First-principles data

With GGA-PBEsol, we obtain for tetragonal AuPtNb2 [P4/mmm] a lowest optical-branch frequency at the BZ center (negative for an imaginary mode) of 67.33 cm⁻¹, a phonon resistivity ρ_ph perpendicular to c at T = 300 K of 12.13 μΩ-cm, a phonon-limited electrical resistivity ρ_c at 300 K of 17.62 μΩ-cm, an electron-phonon coupling strength λ of 0.473 and an electron MFP at 300 K of 7.487 nm.
Calculations on hexagonal ScCsS2 [P63/mmc] (-3% [1-100] uniaxial strain) with HSE yield an a-axis length of 3.801 Å, a lattice constant c of 15.91 Å, a theoretical density of 3.959 g/cm^3, a ⟨d_NN⟩ of 2.792 Å, a shortest S–neighbor distance in the first coordination shell of 2.588 Å and a distance from S to its farthest first-shell neighbor of 2.630 Å.